Calculated properties

revPBE run on monoclinic Li4CuCoO4 (P2/m) finished: highest spin magnetic moment among all atomic sites = 0.997 Bohr magnetons